Calculated properties

interstitial H at the coincidence interface of Al-terminated θ-CuAl2(001) with N-terminated WC-type TaN(0001), one solute atom per 1.08 nm², matched at 3:15 surface cells, rotated by 15°, TaN strained by 0.1% and -3.7% by DFT-PBEsol (remark: not checked against measurements; an idealized interface, with no sites tried inside the TaN) -> segregation energy from an interstitial site in bulk CuAl2 (negative if bound) (most stable site) -0.53 eV